LAK on r²SCAN geometries gives an O atom (neighbours Ga at 1.88 Å (which has 4 O), Zn at 2.01 Å (4 O), Ga at 2.05 Å (6 O), Ga at 2.17 Å (4 O); 2.97 Å from the defect) at an O vacancy holding one H (charge 0; as H on metal; the missing O was bonded to 3 Ga and 1 Zn; nearest metals Ga at 1.6 Å, Ga at 1.9 Å, Ga at 2.3 Å, Zn at 2.7 Å and Ga at 3.4 Å) in amorphous Ga-Zn-O with Ga:Zn = 5:1 (remark: a learned potential made the glass; this form is never the stable one in HSE06) a net s spin on the atom (in its PAW sphere) of 0.004 electrons and a net p spin on the atom (in its PAW sphere) of 0.041 electrons.
LAK on r²SCAN geometries gives a Zn atom (neighbours O at 1.92, 1.93, 1.98 and 2.16 Å; nearest metal Ga at 2.86 Å; 5.1 Å from the defect) at an O vacancy (charge +1; the missing O was bonded to 1 Ga and 3 Zn; nearest metals Ga at 1.6 Å, Zn at 2.3 Å, Zn at 2.4 Å, Zn at 2.5 Å and Ga at 3.5 Å) in amorphous Ga-Zn-O with Ga:Zn = 1:2 (remark: a learned potential made the glass; this form is never the stable one in HSE06) a net s spin on the atom (in its PAW sphere) of 0.002 electrons, a net p spin on the atom (in its PAW sphere) of 0.003 electrons and a net d spin on the atom (in its PAW sphere) of 0.003 electrons.